Formula  Space group  Functional  E$_f$ [eV/atom]
Co$_3$Ir$_8$Ge$_4$  P4/mmm  r²SCAN  -0.09
Tm3BO6  Cmc21  r²SCAN  -3.64